Simulation summary

formula & space group & system & functional & remark & result \\
\hline
monoclinic ZrSn$_{3}$S$_{8}$ & P2/m & - & LDA & - & hole mass (harmonic mean over directions) 0.415 m_e \\
ScSbSe2Te & R3m & - & r²SCAN+D3(BJ) & - & hole mass (harmonic mean over directions) 0.491 m_e \\
rhombohedral W$_{4}$Se$_{7}$S & R3m & atomically thin sheet, layer count 1 & r²SCAN+D3(BJ) & - & hole mass (harmonic mean over directions) 0.419 m_e \\
rhombohedral MgZnSiGeO$_{6}$ & R3 & - & PBE+D3 & doubtful & hole mass (harmonic mean over directions) 2.268 m_e \\
hexagonal AlVC$_{2}$ & P6$_{3}$mc & - & PBEsol & - & hole mass (harmonic mean over directions) 1.290 m_e; shear modulus (Hill average) 61.39 GPa; Young's modulus (Hill average) 163.9 GPa; elastic constant C11 294.0 GPa; elastic constant C12 175.3 GPa \\
tetragonal CsKH$_{2}$F$_{4}$ & I422 & - & PBE+D3 & doubtful & hole mass (harmonic mean over directions) 3.485 m_e \\
monoclinic Al$_{2}$TaNbO$_{8}$ & Cm & - & WC & doubtful & hole mass (harmonic mean over directions) 1.301 m_e \\
monoclinic LuYO$_{3}$ & P2/m & - & PBEsol & - & hole mass (harmonic mean over directions) 0.867 m_e \\